Simulation summary

CaMg3O12Si4 (No. 5); HSE06; calculated least direct gap 6.74 eV
V8Mn2Fe (C2/m); r2SCAN; largest atomic moment 1.47 μB; magnetisation 0.03 T; size of the spin polarisation at Fermi level 4 %
BrCu6I5 (No. 8); r2SCAN+rVV10; shear modulus 15 GPa; Young's modulus 40 GPa
Fe3Al2B2 (Cmmm); r2SCAN; shear modulus 123 GPa; Young's modulus 299 GPa
quartz-type gallium(III) phosphate(01-12) surface; r2SCAN; ionization energy 8.28 eV
Sb2SiV4 (No. 140); r2SCAN; density 6.66 g/cm³; energy above competing phases 8 meV/atom; cohesive energy 4.46 eV/atom; states at Fermi level 0.63 per eV per atom
chalcopyrite zinc silicon diarsenide; AMSET (on r2SCAN's bands); mobility of electrons in the cell 496.6 cm²/(V s); mobility of holes in the cell 467.3 cm²/(V s)
CuHg2GaS4 (copper mercury gallium sulfide) (No. 82); HSE06; calculated least direct gap 1.02 eV; calculated band gap with spin-orbit coupling 1.01 eV; density 6.21 g/cm³; energy above competing phases 7 meV/atom
ScNiSn (Pnma), (100) surface, no spin; r2SCAN; work function 2.93 eV
Cu3Ru4O12 (copper ruthenium oxide) (No. 204); r2SCAN; net magnetic moment 0.37 μB/atom
La3Ni4As4 (Immm); the RPA on the bulk modulus (on r2SCAN's orbitals); bulk modulus by the RPA 112.1 GPa
CuTaO3 (C2/m); r2SCAN; mean voltage with Li down to 0.05 V 0.97 V; capacity for Li down to 0.05 V 596 mAh/g; change of volume with Li down to 0.05 V 60 %
NaAlSe2 (sodium aluminum selenide) (No. 140); r2SCAN; formation energy -1.21 eV/atom
intermetallic Ni4Pd (No. 139); r2SCAN; density 9.86 g/cm³; energy above competing phases 50 meV/atom; cohesive energy 4.50 eV/atom; states at Fermi level 1.30 per eV per atom
intermetallic Ti4NbBi4 (No. 87); PBEsol; net magnetic moment 0.00 μB/atom
beta-K2SO4-type caesium selenate; HSE06; calculated band gap 6.08 eV
intermetallic Sc3Au4Zn2(1 1 6) surface (No. 139); r2SCAN; work function 3.55 eV
intermetallic Ni7Pd (No. 225); r2SCAN; formation energy 0.04 eV/atom
thortveitite-type magnesium diarsenate; HSE06; calculated least direct gap 5.52 eV
Zn2SnS4 (zinc tin sulfide) (No. 121), (1 0 1)-oriented surface; r2SCAN; ionization energy 6.60 eV
half-Heusler AsIrZr (No. 216); a learned potential, Reuss's bound at 300 K, on a structure that the potential relaxed and DFT didn't; Reuss bulk modulus at 300 K by a learned potential 175.9 GPa
In2Se2S (R3m); the RPA on formation and cohesion (on r2SCAN's orbitals) (remark: from fcc In); formation energy by the RPA -0.673 eV per atom
beta-indium(II) selenide; r2SCAN+rVV10; net magnetic moment 0.00 μB/atom
double perovskite MoO6Sr2Zn (No. 87); DD-r2SCANH with spin-orbit coupling; excess of the least direct gap over the band gap by DD-r2SCANH 0.19 eV